Simulation summary

bare C54-TiSi2(001) versus amorphous SiO2 with 4.1 OH per nm², initial uptake of HfI4 with no inhibitor, precursor at 10 Pa / transition-state theory on rev-vdW-DF2//r2SCAN+rVV10 (no better than guessing on published processes) (remark: this method missed its lab check on sticking probabilities; first steps on ideal surfaces, not a film's selectivity; one patch of a glass that a learned potential made; the reference surface relaxed to a lower form; the slab has a lower form; this approach missed its lab check on selectivity; uptake on TiSi2(001) may be too high) / decimal log of the ratio of uptake rates on TiSi2(001) and on SiO2 at 150 °C 0.0 / decimal log of the ratio of uptake rates on TiSi2(001) and on SiO2 at 250 °C 0.0 / decimal log of the ratio of uptake rates on TiSi2(001) and on SiO2 at 350 °C 0.2